Calculated properties

Crystal  Symmetry  System  Theory  Remark  Result
Sn₂Si₃  No. 44  external pressure of 4.5 GPa  r²SCAN  -  DOS near E_F (about ±0.2 eV) 0.060 states/eV per atom
GaAlAs2  Pmm2  on the lattice of GaAlP2  DD-r²SCANH  -  calculated E_g 1.99 eV
Hf₂GaC  No. 194  -  r²SCAN  -  phonon-limited basal-plane resistivity at room temperature 13.81 μΩ cm; c-axis resistivity due to electron-phonon scattering at room temperature 70.12 μΩ cm; λ 0.284; average distance an electron travels between collisions at room temperature 9.976 nm
ZrIn₂Ga  No. 139  external pressure of 1.5 GPa  LDA  -  volume per atom 19.3 Å^3/atom
Ni₃S  No. 63  +3% isotropic strain within the (001) plane  LDA  -  calculated E_g 0.00 eV
SnGe4Si7  P3m1  -  PET-OMat-S (machine-learned potential)  -  bulk modulus B_0 71 GPa
dimanganese phosphide (Mn₂P)  No. 140  -  PET-OMat-S (machine-learned potential)  -  min. optical phonon freq. at Γ (imag. as negative) 167.3 cm^-1
Ge₂Sn₂Si₃C  No. 38  -  r²SCAN  -  volume per atom 21.5 Å^3/atom
HfMg  No. 129  lattice fixed to that of HfCd  r²SCAN  -  mean NN distance 3.035 Å; avg. NN distance at the Mg site (12 neighbors) 3.133 Å
Ti6PdPt  Pm-3  +1.5% biaxial strain in the (110) plane  GGA-PBEsol  -  volume per atom 15.7 Å^3/atom
La₆SnSiC₂  No. 225  -  PET-MAD-S 1.6 (machine-learned potential)  -  volume per atom 27.2 Å^3/atom
Ba₂Ga₃Sn  No. 25  -  N12  -  formation energy per atom -0.45 eV/atom
GeSi4  I-4m2  at 1 GPa  MS1  -  volume per atom 20.4 Å^3/atom
RbNbS₂  No. 187  -  HSE03  -  calculated E_g 1.03 eV
InGa₅P₆  No. 25  -  r²SCAN  without LO-TO splitting  ω_max(Γ) 387 cm^-1
ScGaAlN₃  No. 156  -  PET-MAD-S 1.6 (machine-learned potential)  -  bulk modulus B_0 236 GPa